Simulation summary

Hf15O32Zr [#1] | r2SCAN meta-GGA | volume: 11.6 Å³ per atom
BaTi4O9 [Pmmn] | DD-r2SCANH with spin-orbit coupling | computed band gap: 4.96 eV [lab value: band gap 3.7 eV]
AsGaInP [#160] | r2SCAN meta-GGA | volume: 24.3 Å³ per atom
GeLi2O5V [#129], neutral oxygen vacancy | r2SCAN+U | change of the net moment by a vacancy: 0.00 μB
MoW [#227] | r2SCAN meta-GGA | bulk modulus: 297 GPa
C15b HfNi5 | r2SCAN meta-GGA | elongation of the equilibrium shape: 1 | flatness of the equilibrium shape: 1 | mean surface energy of the equilibrium shape: 2.423 J/m² | formation energy of a 5 nm particle: -0.091 eV per atom | sphericity of the equilibrium shape: 0.98
InIr7 (111) [#225] | r2SCAN meta-GGA | surface energy: 2.00 J/m²
Ca2Ni3O8 [#12] | r2SCAN+U | bulk modulus: 147 GPa
NbTe2 [#11], no spin | r2SCAN+rVV10 | density: 7.00 g/cm³ | cohesive energy: 4.41 eV/atom | states at Fermi level: 0.606 per eV per atom [lab value: NbTe2 (hexagonal): density 7.62 g/cm³]
AlO6TeY [#163] | r2SCAN meta-GGA | density: 5.30 g/cm³ | energy above competing phases: -14 meV/atom | cohesive energy: 5.60 eV/atom
HgCd2Te3 [Cc] | r2SCAN meta-GGA | energy of the cheapest swap of two unlike atoms: -0.01 eV
BaCa2O3 [#164] | r2SCAN, quasi-harmonic to first order | mean linear thermal expansion at 300 K by r2SCAN: 14.1 10⁻⁶/K | mean linear thermal expansion from 300 to 1000 K by r2SCAN: 15.2 10⁻⁶/K | mean Grüneisen parameter at 300 K by r2SCAN: 1.77 | thermal pressure coefficient at 300 K by r2SCAN: 4.01 MPa/K